silicon dangling bond back-bonded to one silicon and two germanium atoms near the interface of HfO2/SiO2 on Si0.75Ge0.25(001) biaxially strained to match silicon, 0.6 Å into the Si0.75Ge0.25 from interface 4, the lower (001) face of Si0.75Ge0.25 against SiO2, total charge 0, reaction: Si-H + H2O → Si-OH + H2; DFT (r2SCAN) (remark: one path at one site in one model; not checked against measurements); energy of the initial state relative to the neutral passivated site alone and H2O in the gas: 0.24 eV; energy of the transition state relative to the neutral passivated site alone and H2O in the gas: 1.79 eV; energy of the final state relative to the neutral passivated site alone and H2O in the gas: 0.07 eV
dangling bond on a silicon atom with two Si and one O nearest neighbors, in the vicinity of the Al2O3/Si(001) interface, 0.6 Å into the Si from interface 2, the lower (001) face of Si against Al2O3, total charge 0, reaction: Si-H + H2O → Si-OH + H2; DFT (r2SCAN) (remark: one path at one site in one model; not checked against measurements); energy of the initial state relative to the neutral passivated site alone and H2O in the gas: -0.84 eV; energy of the transition state relative to the neutral passivated site alone and H2O in the gas: 0.50 eV; energy of the final state relative to the neutral passivated site alone and H2O in the gas: -0.95 eV